SrVSi₂O₆ (C2/c, #15); r2SCAN+U; maximum phonon frequency: 1140 1/cm; frequency of the highest longitudinal optical (LO) mode at the Γ point: 1116 1/cm; average phonon frequency: 459 1/cm; Debye temperature from the mean phonon frequency: 881 K; maximum phonon gap: 156 1/cm; zero-point energy correction: 85.4 meV/atom
C₁₀H₁₀Cl₄MnN₂ (C2/c, #15); r2SCAN+rVV10; maximum phonon frequency: 3275 1/cm; frequency of the highest longitudinal optical (LO) mode at the Γ point: 3275 1/cm; average phonon frequency: 1032 1/cm; Debye temperature from the mean phonon frequency: 1979 K; maximum phonon gap: 1504 1/cm; zero-point energy correction: 191.9 meV/atom
juangodoyite Na₂Cu(CO₃)₂; r2SCAN meta-GGA; maximum phonon frequency: 1589 1/cm; frequency of the highest longitudinal optical (LO) mode at the Γ point: 1589 1/cm; average phonon frequency: 513 1/cm; Debye temperature from the mean phonon frequency: 985 K; maximum phonon gap: 254 1/cm; zero-point energy correction: 95.4 meV/atom
Ag₆BiF₁₂ (P1̄, #2); r2SCAN meta-GGA (remark: may be too low, without LO-TO splitting); maximum phonon frequency: 448 1/cm